Q: What does DFT-r2SCAN give for YIn3S6 (P21/m)?
A: The r2SCAN high-frequency relative permittivity is 7.60.